Computed values

With DFT-PBEsol, we obtain for KNaCdTe₂ (space group I-4m2, tetragonal) a mean electron effective mass of 0.13 m_e.